First-principles data

formula  space group  case  functional  result  measured
Al4C2Si  R3m  -  PBE  DOS within ~0.2 eV of E_F 0.343 states/eV per atom  -
NbS  P-6m2  -  WC  DOS within ~0.2 eV of E_F 0.603 states/eV per atom; mean carrier speed at the Fermi energy 5.790 10⁵ m/s  -
fluorite-type CoSi2  Fm-3m  +1.6% biaxial strain in the (001) plane, other dimensions held  PBEsol  DOS within ~0.2 eV of E_F 0.354 states/eV per atom; mean carrier speed at the Fermi energy 7.310 10⁵ m/s; ΔE vs. the undeformed cell 8.007 meV/atom; mean biaxial stress (tension positive) 6.260 GPa  -
cubic LaMnO₃  -  -  PBE  DOS within ~0.2 eV of E_F 0.232 states/eV per atom; DOS spin polarization near E_F -22.83 %; maximum local spin moment 2.971 μB  LaMnO3 (orthorhombic, Pnma): ordered moment = 3.7 μB (for Mn, 4.2 K)